Calculated properties

With ωB97M-V//ωB97X-D3(BJ), we obtain for the POBr2⁺ + Br + 2e⁻ channel in electron ionization of gaseous POBr3 (remark: not checked against measurements) a thermodynamic energy threshold E_thr at 0 K of 11.36 eV.